We ran PBE0-D4//rev-vdW-DF2 on solid Fe(C17H29)(C13H19) (C17H29 has SMILES CC(C)(C)c1cc(C(C)(C)C)[c-](C(C)(C)C)c1, C13H19 has SMILES C=C(C)[CH-]C1=CCC2CC1C2(C)C) (molecular crystal, P212121, Z = 4 (primitive cell)) (remark: the same calculation in rev-vdW-DF2 missed its lab check on differences between like compounds) and found that its static sublimation energy (no vibrations) is 111.2 kJ/mol, its sublimation enthalpy at 298 K (estimated as the static energy minus 2RT) is 106.3 kJ/mol and its D4 dispersion part of the static sublimation energy is 138.2 kJ/mol. We ran PBE0-D4//rev-vdW-DF2 on solid Er(C11H24N3)(C5H5)2 (C11H24N3 has SMILES CC(C)[N-]C(=NC(C)(C)C)NC(C)C) (molecular crystal, orthorhombic, Pbca, Z = 8) (remark: the same calculation in rev-vdW-DF2 missed its lab check on differences between like compounds) and found that its static sublimation energy (no vibrations) is 114.8 kJ/mol, its sublimation enthalpy at 298 K (estimated as the static energy minus 2RT) is 109.9 kJ/mol and its D4 dispersion part of the static sublimation energy is 125.6 kJ/mol. We ran r2SCAN-D4//rev-vdW-DF2 on solid Mn(C4H11NO)(acac)2 (C4H11NO has SMILES CN(C)CCO) (crystal of discrete molecules packed in P1̄, 2 f.u. in the primitive cell) (remark: the same calculation in rev-vdW-DF2 missed its lab check on differences between like compounds) and found that its static sublimation energy (no vibrations) is 149.2 kJ/mol, its sublimation enthalpy at 298 K is 145.6 kJ/mol and its D4 dispersion part of the static sublimation energy is 73.2 kJ/mol. When the sublimation 1/2 Li2(C11H26N3)2(s) → LiC11H26N3(g) (C11H26N3 has SMILES CN(C)CCN(C)CC[N-]C(C)(C)C) (disordered molecular crystal modeled as ordered, space group P21/c, 4 formula units in the primitive cell) is calculated with PBE0-D4//rev-vdW-DF2 (remark: the same calculation in rev-vdW-DF2 missed its lab check on differences between like compounds), the static sublimation energy (no vibrations) is 124.5 kJ/mol and the sublimation enthalpy at 298 K (estimated as the static energy minus 2RT) is 119.5 kJ/mol. When the sublimation 1/2 Mn2(C9H20N3)2(hmds)2(s) → MnC15H38N4Si2(g) (C9H20N3 has SMILES CCN(CC)C(=[N-])N(CC)CC) (crystal of discrete molecules packed in P1̄, 2 f.u. in the primitive cell) is calculated with rev-vdW-DF2 (remark: this method missed its lab check on differences between like compounds; the crystal's bond lengths may be wrong, to judge by measurements; this functional's sublimation energies depend on the pseudopotentials), the static sublimation energy (no vibrations) is 221.0 kJ/mol and the sublimation enthalpy at 298 K (estimated as the static energy minus 2RT) is 216.0 kJ/mol. When solid Cr(CH2tBu)4 (CH2tBu has SMILES CC(C)(C)[CH2-]) (molecular crystal, space group Pbca, 8 formula units per primitive cell, an ordered model of a disordered crystal) is calculated with PBE0-D4//rev-vdW-DF2 (remark: the same calculation in rev-vdW-DF2 missed its lab check on differences between like compounds), the static sublimation energy (no vibrations) is 89.6 kJ/mol, the sublimation enthalpy at 298 K (estimated as the static energy minus 2RT) is 84.6 kJ/mol and the D4 dispersion part of the static sublimation energy is 112.6 kJ/mol. We ran PBE0-D4//rev-vdW-DF2 on solid W(C14H25N2)2O2 (C14H25N2 has SMILES CC(=NC1CCCCC1)[N-]C1CCCCC1) (molecular crystal, space group Pna21, 4 formula units per primitive cell, hypothetical packing copied from the Mo analogue) (remark: the same calculation in rev-vdW-DF2 missed its lab check on differences between like compounds) and found that its static sublimation energy (no vibrations) is 156.0 kJ/mol, its sublimation enthalpy at 298 K (estimated as the static energy minus 2RT) is 151.0 kJ/mol and its D4 dispersion part of the static sublimation energy is 178.7 kJ/mol. We ran r2SCAN-D4//rev-vdW-DF2 on solid FeMn(acac)3(hfac)2 (disordered molecular crystal modeled as ordered, space group P1̄, 2 formula units in the primitive cell) (remark: the same calculation in rev-vdW-DF2 missed its lab check on differences between like compounds) and found that its static sublimation energy (no vibrations) is 161.5 kJ/mol, its sublimation enthalpy at 298 K (estimated as the static energy minus 2RT) is 156.5 kJ/mol and its D4 dispersion part of the static sublimation energy is 102.1 kJ/mol. When solid Er(bipy)(C8H4F3O3)3 (C8H4F3O3 has SMILES O=C(C=C([O-])C(F)(F)F)c1ccco1) (disordered molecular crystal modeled as ordered, space group P21/c, 4 formula units in the primitive cell) is calculated with r2SCAN-D4//rev-vdW-DF2 (remark: the same calculation in rev-vdW-DF2 missed its lab check on differences between like compounds), the static sublimation energy (no vibrations) is 234.1 kJ/mol, the sublimation enthalpy at 298 K (estimated as the static energy minus 2RT) is 229.1 kJ/mol and the D4 dispersion part of the static sublimation energy is 132.9 kJ/mol. When solid Co(C10H16)(C5Me5) (C10H16 has SMILES CC1=C(C)C(C)C(C)=C1C) (molecular crystal, space group Pbca, 8 formula units per primitive cell, hypothetical packing copied from the Rh analogue) is calculated with r2SCAN-D4//rev-vdW-DF2 (remark: the same calculation in rev-vdW-DF2 missed its lab check on differences between like compounds), the static sublimation energy (no vibrations) is 93.8 kJ/mol, the sublimation enthalpy at 298 K (estimated as the static energy minus 2RT) is 88.9 kJ/mol and the D4 dispersion part of the static sublimation energy is 67.5 kJ/mol. When solid Os(C12H13)(C5Me5) (C12H13 has SMILES CC1(C)C=CC=C2C=CC=C[C-]21) (hypothetical molecular crystal, P21/c, primitive cell containing 4 f.u., structure prototype: the Ru analog) is calculated with r2SCAN+rVV10//rev-vdW-DF2 (remark: the same calculation in rev-vdW-DF2 missed its lab check on differences between like compounds), the static sublimation energy (no vibrations) is 121.2 kJ/mol and the sublimation enthalpy at 298 K (estimated as the static energy minus 2RT) is 116.2 kJ/mol. When solid Mn(C7H11)(PMe3)(CO)2 (C7H11 has SMILES C=C(C)[CH-]C(=C)C) (molecular crystal, orthorhombic, sp. gr. Pnma, 4 f.u. per unit cell) is calculated with rev-vdW-DF2 (remark: this method missed its lab check on differences between like compounds; this functional's sublimation energies depend on the pseudopotentials), the static sublimation energy (no vibrations) is 112.7 kJ/mol, the sublimation enthalpy at 298 K is 106.5 kJ/mol, the energy to separate the crystal into unrelaxed molecules is 115.5 kJ/mol and the energy change of a free molecule on relaxing from its shape in the crystal is -2.8 kJ/mol.